With r2SCAN+rVV10, we obtain for a Si dangling bond (Si_2O≡Si•) near the interface of the HfO2/SiO2 stack with Si(001) (model 2) (0.5 Å into the Si from interface 1, the upper (001) face of Si against SiO2, total charge 0, reaction: Si• + HF → Si-F + H) (remark: one path at one site in one model; the released atom ends up bonded, not free; not checked against measurements) an apparent reaction barrier measured from the isolated neutral dangling bond and gaseous HF of 0.46 eV and a final-state energy relative to the isolated neutral dangling bond and gas-phase HF of -2.53 eV.

With HISS, we obtain for a Ga dangling bond (backed by three N) near the interface of Si3N4 on the polar faces of GaN (0.6 Å into the GaN from interface 1, the Ga face, (0001), of GaN against Si3N4, total charge 0, reaction: Ga• + HF → Ga-F + H) (remark: one path at one site in one model; the released atom ends up bonded, not free; an end point may not be fully relaxed; more than one step, with one saddle converged; not checked against measurements) an apparent reaction barrier measured from the isolated neutral dangling bond and gaseous HF of 0.83 eV.

Calculations on an As_2O≡Ga• centre near the interface of Al2O3 on Ga-terminated GaAs(001) (0.8 Å into the GaAs from interface 1, the upper cation-terminated (001) face of GaAs against Al2O3, total charge 0, reaction: among the atoms of Ga• + HF, a step that breaks As-Ga, Al-O and F-H and forms Al-F) with RPBE (remark: one path at one site in one model; a more direct path may be much lower; not checked against measurements) yield an apparent reaction barrier measured from the isolated neutral dangling bond and gaseous HF of 0.67 eV.